Simulation summary

crystal	space group	system	functional	remark	result
alpha-Al2O3	R-3c	Mo replacing Al, net spin 2 μB at charge +1 and 3 μB at charge 0	HSE06	such energies were too low in their lab check	vertical photoluminescence energy for electron capture at charge +1 3.55 eV; vertical absorption energy for exciting an electron from the defect at charge 0 to the conduction band 5.76 eV; vertical luminescence energy for valence-band hole capture, initial defect charge 0 2.36 eV; vertical valence-band-to-defect transition energy, initial charge +1 4.56 eV
baddeleyite-type HfO2	-	In replacing Hf adjacent to a H interstitial defect, net spin 1 μB at charge -1 and 0 μB at charge -2, in a metastable form at charge -2	DD-r2SCAN	one charge is never the lowest (negative U); a lower electronic state was found; the pair isn't bound at some charges; the host also self-traps holes; such values missed their lab check	vertical luminescence energy for valence-band hole capture, initial defect charge -2 5.47 eV